Computed values

DFT-PBEsol gives Ag1 Cu1 In2 [Pmm2] a heat of formation of 0.1 eV/atom.
PBE+D3 predicts that Ge1 O6 Sn1 Zn2 [R3] (remark: doubtful: it includes the strain energy of another functional's geometry) has a heat of formation of -1.6 eV/atom.
DFT (LDA) predicts that Se4 Sn1 W1 [P-6m2] has a heat of formation of -0.2 eV/atom.
vdW-DF gives Bi2 Si1 Zn1 [P4/mmm] a heat of formation of 0.5 eV/atom.
DFT-PBE predicts that RuCoSi4 [R-3m] has a heat of formation of -0.4 eV/atom.
PET-OMat-S (machine-learned potential) gives Br1 Cl1 Cr1 [P4/nmm] a heat of formation of -0.5 eV/atom.
DFT-PBEsol predicts that Nb1 Se4 V1 [Cmmm] has a heat of formation of -0.6 eV/atom.
TPSS gives defect stannite ZnIn2Se4 (remark: doubtful: it includes the strain energy of another functional's geometry) a heat of formation of -0.6 eV/atom.
DFT-PBEsol predicts that KCuMnS2 [I-4m2] has a heat of formation of -0.7 eV/atom.
WC gives Hf1 O6 Pb1 Sr2 [P4/mmm] (remark: doubtful: it includes the strain energy of another functional's geometry) a heat of formation of -2.5 eV/atom.
SevenNet-l3i5 (machine-learned potential) gives Cu1 Se4 V2 [Fd-3m] (remark: not the ground state) a heat of formation of -0.6 eV/atom.
DFT-PBE predicts that Ge3 Mn10 Si3 [P-62m] has a heat of formation of -0.2 eV/atom.